OFR2 predicts that CuPt-ordered InGaP2 [R3m] has a ΔE relative to P-4m2 of 11.79 meV/atom.
WC predicts that GaAlP2 [R3m, No. 160] (remark: doubtful: it includes the strain energy of another functional's geometry) has a ΔE relative to P-4m2 of -1.15 meV/atom.
RPA@r2SCAN gives Al2CO [I-42d, No. 122] a ΔE relative to P-4m2 of 1.66 meV/atom.
GFN1-xTB (tight binding) gives CuPt-ordered GaAlAs2 a ΔE relative to P-4m2 of 4.60 meV/atom.